Computed values

r2SCAN+rVV10 run on bare copper(111), bis(ethylcyclopentadienyl)ruthenium adsorbed on a full inhibitor layer of butyl(dimethylamino)dimethylsilane (bound by SiMe2(nBu)(NMe2) → SiC8H20N* + ½ H2; 1.3 per nm²), less one molecule per cell,, 1.48 nm² cell finished: shortest distance from the molecule's H to the surface's Cu = 2.71 Å, height of the precursor's Ru above the undisturbed layer's top heavy atom = -0.2 Å, net Bader charge of the adsorbed molecule = -0.07 e
transition-state theory on rev-vdW-DF2//r2SCAN+rVV10 run on amorphous HfO2 with 6.7 OH per 100 Å² of surface, reaction O-H* + Mo(NMe2)4 → O-Mo(NMe2)3* + HNMe2 (Mo(NMe2)4 = tetrakis(dimethylamido)molybdenum), 1.19 nm² cell, gas at 10 Pa (remark: this method missed its lab check on sticking probabilities; a spin crossing wasn't calculated; its electronic state is in doubt; one patch of a glass that a learned potential made; the path was followed in a higher electronic state) finished: log10 of the reverse rate constant in s⁻¹ (250 °C) = 6.2, log10 of the reaction probability per collision (250 °C) = -2.8
transition-state theory on r2SCAN+rVV10 run on bare ruthenium(0001), reaction HfCp(NMe2)3 → C11H22HfN3* + H* (by C-H scission; HfCp(NMe2)3 = (cyclopentadienyl)tris(dimethylamido)hafnium) at a full inhibitor layer of (dimethylamino)dimethyl(octyl)silane (bound by SiMe2(nOct)(NMe2) → SiC12H28N* + ½ H2; 1.9 per nm²), 1.57 nm² cell, gas at 10 Pa (remark: not checked against measurements; may include the layer's own decomposition; with estimated vibrations) finished: log10 of the prefactor of the reaction from the adsorbed state in s⁻¹ (250 °C) = 8.4
optB88-vdW//r2SCAN+rVV10 run on amorphous Si3N4 with 4.3 NH2 and 4.3 NH per nm², reaction N-H* + Hf(NMe2)4 → N-Hf(NMe2)3* + HNMe2 (Hf(NMe2)4 = tetrakis(dimethylamido)hafnium) at a full inhibitor layer of (3-aminopropyl)triethoxysilane (bound by APTES → SiC9H22NO3* + H*; 1.7 per nm²), less one molecule per cell,, 1.16 nm² cell (remark: not checked against measurements; its edge-sharing tetrahedra may be unusually reactive; one patch of a glass that a learned potential made; the slab has a lower form) finished: transition-state energy (relative to the separated reactants) = -0.88 eV, activation barrier (from the adsorbed state) = 0.33 eV, shift of the transition-state energy by the inhibitor (inhibited less uninhibited surface, each at its best site) = 0.05 eV, reaction energy (from the separated reactants to the adsorbed products) = -1.06 eV, reaction energy (from the separated reactants to the separated products) = -1.20 eV
r2SCAN+rVV10 run on pristine (100) surface of TiN, reaction CH3O3S* → CH3O2S* + O* at a full inhibitor layer of methanesulfonic acid (bound by MeSO3H → CH3SO3* + ½ H2; 5.6 per nm²), 1.78 nm² cell finished: Bader charge of the reacting Ti atom at the transition state = 2.01 e, Bader charge of the reacting S atom at the transition state = 2.27 e, Bader charge of the reacting O atom at the transition state = -0.89 e
transition-state theory on r2SCAN+rVV10 run on Mo native oxide, modeled as a-MoO3 with 4.1 OH/nm², reaction O-[C4H12NSi]* + HfCl4 → O-HfCl3* + [C4H12NSi]Cl at a full inhibitor layer of bis(dimethylamino)dimethylsilane (bound by SiMe2(NMe2)2 + H* → SiC4H12N* + C2H7N; 2.0 per nm²), less one molecule per cell,, 1.46 nm² cell, gas at 10 Pa (remark: not checked against measurements; a surface atom is drawn up, over an unknown barrier; from a constrained structure, not a true saddle; one patch of a glass that a learned potential made; the reference layer relaxed to a lower form; with estimated vibrations) finished: log10 of the net rate per site in s⁻¹, ignoring competing reactions (150 °C) = -8.7, log10 of the net rate per site in s⁻¹, ignoring competing reactions (250 °C) = -6.6, log10 of the net rate per site in s⁻¹, ignoring competing reactions (350 °C) = -5.7
rev-vdW-DF2//r2SCAN+rVV10 run on bare cobalt(0001), tetrakis(dimethylamido)hafnium adsorbed on a full inhibitor layer of butylphosphonic acid (bound by BuPO3H2 → PC4H10O3* + ½ H2; 5.4 per nm²), 1.47 nm² cell (remark: not checked against measurements) finished: molecular adsorption energy (negative if bound) = -0.51 eV
transition-state theory on r2SCAN+rVV10 run on bare Mo(110), reaction MoCl5 → MoCl4* + Cl* at a full inhibitor layer of pinacolborane (bound by HBpin → BC6H12O2* + ½ H2; 2.6 per nm²), 1.54 nm² cell, gas at 10 Pa (remark: not checked against measurements; each molecule is taken to wait as the bound ion; from a constrained structure, not a true saddle; other bonds change too; the adsorbed precursor is ionized, so this holds only at about one per cell; the top may be a constrained point on the way into the layer; with estimated vibrations) finished: log10 of the net rate per site in s⁻¹, ignoring competing reactions (250 °C) = -0.7, log10 of the net rate per site in s⁻¹, ignoring competing reactions (400 °C) = 2.2, log10 of the net rate per site in s⁻¹, ignoring competing reactions (550 °C) = 3.7